First-principles data

We ran PBEsol on PtAg3 (space group P63/mmc, No. 194) and found that its bulk elastic modulus is 153 GPa. We ran PBEsol+DMFT on CaLaAuNi (space group Amm2, No. 38) and found that its largest long-lived d-shell local moment in the paramagnetic state is 0.060 μB, its largest instantaneous d-shell magnetic moment is 0.960 μB and its mass enhancement m*/m is 1.104.